Simulation summary

crystal	symmetry	case	theory	E_vac − E_VBM [eV]
CrTiO₅(110) surface	C2/c, No. 15	spin polarization neglected	r²SCAN+rVV10	8.73
delafossite YCuO2	R-3m	(01-12) surface	r²SCAN	4.58
BeCN₂(001) surface	Pbcm, No. 57	-	r²SCAN+rVV10	5.61
SrPdP	P21/c	(100) surface	r²SCAN	1.37
WOSe2	P4/nbm	(001) surface	r²SCAN+rVV10	6.10
ilmenite-type NaMgCl₃(0001) surface	-	-	r²SCAN+rVV10	7.44
ScGaTe3	P63/mcm	(0001) surface	r²SCAN	5.39
TlPd2S3	R-3m	(0001) surface	r²SCAN+rVV10	5.30